First-principles data

When the reaction Ru(CH2CHCHCH2)(PhEt)* → Ru(CH2CHCHCH2)* + PhEt* on Ru(0001) precovered with 10.1 H per nm² (1.59 nm² cell, PhEt: ethylbenzene) is calculated with RPBE//rev-vdW-DF2 (remark: the barrier may be far too high, as the path may not begin at the reactant's lowest pose; the search may have missed a lower arrangement of the layer), the activation barrier relative to the adsorbed reactant is 0.58 eV and the transition-state energy referenced to the vapor-phase reactant is 0.60 eV.
When MoOF2(ads) → MoF2(ads) + O(ads) on the Mo(111) surface is calculated with RPBE//rev-vdW-DF2, the activation barrier relative to the adsorbed reactant is 0.46 eV.